First-principles data

Fe₄PdNi₅ (Pmmm, orthorhombic)
functional: r2SCAN
DOS within ~0.2 eV of EF: 0.604 states/eV per atom
spin polarization P close to the Fermi level: -54.78 %
largest local spin magnetic moment μ_spin: 3.001 μ_B

IrSbP (010) surface (P2₁/c, monoclinic), 9.3 Å film
functional: PBEsol
work function φ: 4.91 eV

MnRh₄AuGa₂ (P4/mmm, tetragonal)
functional: PBEsol
cell parameter a: 3.997 Å
unit-cell edge length c: 6.922 Å

SrYCr2O8 (I-4m2), Co substituting for Cr (site 2 of 2), 1 in 6
functional: HSE06
remark: doubtful: the run may have ended in a false, metastable or unconverged electronic or spin state
net spin magnetization integrated over the cell: 0.000 μ_B
largest local spin magnetic moment μ_spin: 1.045 μ_B